{"compound": "AlPt8Ge7", "space_group": "Pm", "method": "OFR2", "atomic volume [Å³ per atom]": 16}
{"compound": "zinc selenate", "space_group": "I-4", "method": "r²SCAN", "atomic volume [Å³ per atom]": 17}